Simulation summary

Calculations on ZrTaNbN in P4mm (1/1 superlattice) with PET-OMat-S (machine-learned potential) yield a Θ_D (elastic) of 339.5 K. Calculations on Cs3RbSn4Sb4 in Cm with MACE-MPA-0 (machine-learned potential) yield a Θ_D (elastic) of 136.5 K. With SevenNet-0 (machine-learned potential), we obtain for Ti2ZnO in Cmcm a Θ_D (elastic) of 438.8 K. Calculations on OsRuN4 in P2/m (1/1 superlattice) with DFT-r2SCAN yield a Θ_D (elastic) of 706.4 K. With MACE-MPA-0 (machine-learned potential), we obtain for Ta2NiIrP2 in Pmn21 (2 + 2 superlattice) a Θ_D (elastic) of 315.7 K. With PET-MAD-S 1.6 (machine-learned potential), we obtain for ZnSnGePBi in P1 a Θ_D (elastic) of 198.2 K. Calculations on AlGaN2 in R3m (2 + 2 superlattice) with DFT-r2SCAN yield a Θ_D (elastic) of 757.1 K. With MACE-MPA-0 (machine-learned potential), we obtain for YLuTa2N4 in P-3m1 (1/1 superlattice) a Θ_D (elastic) of 552.7 K. With DFT (LDA), we obtain for ScInN2 in P-4m2 (1/1 superlattice) a Θ_D (elastic) of 397.1 K. Calculations on HfTiCr4 in Pmma (2 + 2 superlattice) with DFT-HSE06 yield a Θ_D (elastic) of 402.6 K. With DFT-PBEsol, we obtain for Ti6AlSn in P-3m1 (2/2 superlattice) a Θ_D (elastic) of 315.8 K. Calculations on Nb2Ir3Ru3 in P-6m2 (1 + 1 superlattice) with MACE-MPA-0 (machine-learned potential) yield a Θ_D (elastic) of 424.3 K.